* amorphous phase of In-Ga-Zn-O with 3:1:2 cation stoichiometry, In atom (neighbours O at 2.14, 2.16, 2.18, 2.19, 2.27 and 2.28 Å; nearest metal Zn at 3.24 Å; 4.91 Å from the defect) at an O vacancy (charge +1; the missing O was bonded to 3 In; nearest metals In at 2.1 Å, In at 2.3 Å, In at 3.0 Å, Zn at 3.4 Å and Zn at 3.4 Å): HSE06 on r2SCAN geometries (remark: not checked against measurements; a learned potential made the glass; it may ionize in a larger cell; this method's Ga and In couplings were 30 to 70% too small in two measured radicals; the isotropic part lacks core polarization; this form is never the stable one in HSE06) isotropic ¹¹⁵In hyperfine coupling 96.0 MHz, principal ¹¹⁵In hyperfine value (smallest in size) 94.0 MHz, principal ¹¹⁵In hyperfine value (middle in size) 95.0 MHz, principal ¹¹⁵In hyperfine value (largest in size) 100 MHz
* fragmentation of gaseous BHI⁺ to BH⁺ and a neutral I atom: ωB97M-V//ωB97X-D3(BJ) (remark: not checked against measurements) dissociation energy at 0 K 5.19 eV
* O_i defect in amorphous In-Ga-Zn oxide, cation ratio In:Ga:Zn = 1:3:6, at a site where it rests at charge 0 as a peroxide ion, with O bonded to Ga at 1.94 Å, Ga at 1.97 Å, Zn at 2.35 Å, and O bonded to Zn at 2.06 Å, Zn at 2.32 Å, Zn at 2.49 Å, Fermi level at the conduction band minimum, against ½O2: DD-PBE0 (remark: a learned potential made the glass; not checked against measurements, and a related check on crystals missed; a single hole may be bound too weakly; one site in one model; a lower form of another sort isn't counted) formation energy (charge -1) -0.25 eV
* amorphous Al2O3 with 7.2 OH per nm², reaction O-H* + Mo(NMe2)4 → O-Mo(NMe2)3* + HNMe2 (Mo(NMe2)4 = tetrakis(dimethylamido)molybdenum), 1.11 nm² cell: HSE06-D3(BJ)//r2SCAN+rVV10 (remark: not checked against measurements; one patch of a glass that a learned potential made; the slab has a lower form) reaction energy (from the separated reactants to the separated products) -0.81 eV, reaction energy (from the separated reactants to the separated products, with the surface annealed) -1.35 eV
* gas-phase electron-impact dissociative ionization e + GeClBr<sub>2</sub> → GeClBr⁺ + Br + 2e: r2SCAN-D4//ωB97X-D3(BJ) (remark: not checked against measurements) thermochemical threshold energy at 0 K 11.39 eV
* free-standing pristine monolayer h-BN, at 2% biaxial tension: r2SCAN+rVV10 highest filled level relative to the vacuum -6.12 eV, lowest empty level relative to the vacuum -0.92 eV
* Ru(0001), with a quarter layer of O in hcp hollows (2×2), surface Ru atom (bonded to H, O and 9 Ru; 1.1 Å below the adsorbate-free surface's top heavy atom; one of 2 alike) beside reacted B2H6 (split into B2H5 (on Ru) and H (on Ru)), coverage 0.99 per nm²: r2SCAN ΔSCF on r2SCAN+rVV10 geometries (remark: its lab check passed, but had no case like this; other products may be lower) core-level Ru 3d5/2 binding energy (from the Fermi level, calibrated to one measured line) 280.09 eV, core-level Ru 3d5/2 binding-energy shift (relative to the substrate's own line) 0.09 eV, initial-state part of the Ru 3d5/2 shift (relative to the substrate's own line) 0.15 eV, final-state (screening) part of the Ru 3d5/2 shift (relative to the substrate's own line) -0.06 eV
* breaking of the Ga-As bond in a cluster model of GaAs, Ga(OH)<sub>2</sub>(H<sub>2</sub>O)-AsH<sub>2</sub>, on reaction with HCl in the aqueous phase, 3 further explicit waters, etchant at 1 mol/L, its parts already together, direct path with no adduct: r2SCAN-D4/SMD//B3LYP-D4 (remark: this method missed its lab check; a lower path may exist; the metal has fewer neighbors than in many solids, so may react far more easily than its film; the metal may hold too few waters; ωB97M-V's barriers on metals are below measured ones) Gibbs energy barrier at 25 °C (largest rise from the reactants or any minimum reached first, even off the path) 76.6 kJ/mol, log10 of the Eyring rate per bond in s⁻¹ (25 °C, 1 mol/L of preassociated etchant) -0.6
* the aqueous cleavage of the Sn-O bond of Sn(OH)3-OIn(OH)2(H2O) (a cluster model of an oxide of In, Ga, Zn or Sn, such as IGZO or ITO) by OH⁻, 3 further explicit waters, etchant at 1 mol/L, hydrolysis: ωB97M-V/SMD//B3LYP-D4 (remark: this method missed its lab check; includes the metal's uptake of water; the metal may hold too few waters; forms with a further bridge, which can be much lower, were left out) Gibbs energy of the reactant complex relative to the separated reactants (25 °C) -124.7 kJ/mol, Gibbs energy of the transition state relative to the separated reactants (Sn-O breaks, 25 °C) -84.8 kJ/mol, Gibbs energy of the product complex relative to the separated reactants (25 °C) -84.9 kJ/mol
* sulfur at a Σ3 (112)[1-10] symmetrical tilt grain boundary in face-centered cubic rhodium, 1.41 solute atoms per nm²: DFT (PBEsol) (remark: the same calculation in r2SCAN missed its lab check) segregation energy from its most stable site in bulk Rh (negative if bound) (most stable site) -1.33 eV
* reaction in which water breaks the Si-Cl bond of aqueous SiCl<sub>2</sub>(OH)-Cl, 3 further explicit waters, in pure water, associative path: ωB97M-V/C-PCM//B3LYP-D4 (remark: this method missed its lab check; in ωB97M-V/SMD it lies below a neighboring minimum, so is no barrier from that side) Gibbs energy of the second transition state relative to the separated reactants (H transfer, 25 °C) 17.5 kJ/mol
* isolated Co⁰–Br⁰ atom pair, lowest electronic state found, relative to the separate atoms: scalar-relativistic LDA (remark: not checked against measurements) interaction energy (1.2 Å apart) 35.23 eV, interaction energy (1.3 Å apart) 20.32 eV, interaction energy (1.4 Å apart) 10.86 eV, interaction energy (1.5 Å apart) 4.814 eV, interaction energy (1.6 Å apart) 0.987 eV, interaction energy (1.8 Å apart) -2.801 eV
* zinc-blende InAs in F-43m, Er on In's site, neutral: r2SCAN + T-matrix and Boltzmann transport (remark: this method missed its lab check; the host's gap nearly or wholly closes in this functional) lattice thermal conductivity at 300 K (1e17 defects/cm³) 24.1 W/(m K), lattice thermal conductivity at 300 K (1e18 defects/cm³) 23.8 W/(m K), lattice thermal conductivity at 300 K (1e19 defects/cm³) 21.1 W/(m K), lattice thermal conductivity at 300 K (1e20 defects/cm³) 13.7 W/(m K), lattice thermal conductivity at 300 K (1e21 defects/cm³) 6.78 W/(m K)
* amorphous phase of In-Ga-Zn-O with 2:1:1 cation stoichiometry, O atom (bonded to 3 In and 1 Zn; 3.10 Å from the defect) at an O vacancy holding two H (charge 0; as two H on metals; the missing O was bonded to 2 In and 2 Zn; nearest metals Zn at 2.0 Å, In at 2.1 Å, In at 2.2 Å, Zn at 2.5 Å and Zn at 3.4 Å): r2SCAN meta-GGA (remark: such values missed their lab check; a learned potential made the glass) quadrupole coupling C_Q of ¹⁷O 1.34 MHz, field-gradient asymmetry η 0.28
* Te diffusion along the Σ5 (210)[001] symmetric tilt grain boundary in fcc Ag: DFT (PBEsol) (remark: the same calculation in r2SCAN missed its lab check) activation energy including any defect formation (along [1-20]) 0.89 eV
* hydroxylated m-ZrO<sub>2</sub>(-111) at a bridging OH coverage of 4.5 nm⁻², surface O atom (bonded to Zr, and to Zr of the adsorbate; accepting an H bond from O; 0.4 Å above the adsorbate-free surface's top heavy atom) beside the adsorbed product of the step O-Zr(NEtMe)3* + H2O → O-Zr(NEtMe)2(OH)* + HNEtMe (earlier: Zr(NEtMe)4 binds at O-H and loses NEtMe as HNEtMe), coverage 0.75 per nm²: r2SCAN ΔSCF on r2SCAN+rVV10 geometries (remark: its lab check passed, but had no case like this; the product may have lower forms) core-level O 1s binding energy (from the vacuum level of the adsorbate-free surface, calibrated to one measured line) 534.47 eV, core-level O 1s binding-energy shift (relative to the substrate's own line) -0.19 eV, initial-state part of the O 1s shift (relative to the substrate's own line) -0.19 eV, final-state (screening) part of the O 1s shift (relative to the substrate's own line) 0.00 eV